DFT results

Calculations on a (001) slab of NiCoSi [Pnma, orthorhombic] (film 7.0 angstroms in thickness) with r2SCAN yield a surface energy σ of 2.32 J/m². Calculations on a (110) slab of AlAuS2 [P2/c, monoclinic] (film 6.3 angstroms in thickness) with optPBE-vdW (remark: doubtful: it includes the strain energy of another functional's geometry) yield a surface energy σ of 0.49 J/m². Calculations on a two-dimensional crystal of VHf4S8Se2 [Cm, monoclinic] (2-layer) with HSE06+D3(BJ) (remark: doubtful: the reference from which the result counts may be unsound) yield an electron affinity χ of 5.64 eV. With r2SCAN+SOC, we obtain for Nb3ZrCN3 [P3m1, trigonal] (remark: doubtful: it includes the strain energy of another functional's geometry) an E_form of -1.27 eV per atom. With PBEsol, we obtain for Cd3Zn2Te5 [I-4m2] a hole conductivity effective mass (directional harmonic mean) of 0.154 m₀, a Voigt–Reuss–Hill shear modulus of 17.14 GPa, a modulus of elasticity (Hill average) of 45.58 GPa, a c11 of 71.31 GPa and a c12 of 24.12 GPa. Calculations on the (100) surface of Pd5Te [Cmmm] (8.1 Å film) with r2SCAN+SOC yield a WF of 4.79 eV. Calculations on a sulfur substitutional on nitrogen (site 2 of 3) in Zr4Hf3N7 [R3, rhombohedral] (substituted fraction x = 1/14) with PBEsol (remark: doubtful) yield a substitution energy E_sub of 2.40 eV. Calculations on TiMo8 [C2/m] with PBEsol yield a DOS within ~0.2 eV of EF of 0.567 states/eV per atom.